Simulation summary

compound	space group	system	method	remark	result
ordered Mo0.25W0.75N	Amm2, no. 38	-	r²SCAN	-	electronic density of states near the Fermi level (within about 0.2 eV) 0.496 states/eV per atom
AlB2-type ZrB2	-	+4.5% shear strain between [11-20] and [1-100]	r²SCAN	-	electronic density of states near the Fermi level (within about 0.2 eV) 0.097 states/eV per atom; strain energy 17.23 meV per atom; shearing stress 11.85 GPa
PbCd3Se2Te2	Cm, no. 8	-	GGA-PBEsol	-	me* 0.21 mₑ
Mg2HgZnSe4	I-42m, no. 121	-	GGA-PBEsol	-	calculated direct band gap 1.096 eV
MgAg2Cu	I4/mmm, no. 139	+2.4% biaxial strain in the (110) plane	HSE	without LO-TO splitting	maximum zone-center phonon frequency (no LO-TO splitting) 234 cm-1
LaAlTe2	Pm, no. 6	-3.6% uniaxial strain along [001]	MN15-L	-	calculated direct band gap 0.682 eV
Ta2Mo3	R-3m	-	GGA-PBEsol	-	formation energy from the elements -0.17 eV atom⁻¹
Ta2V3Ni	R-3m, no. 166	-	GGA-PBEsol	-	resistivity ρ at 300 K 50.8 μΩ-cm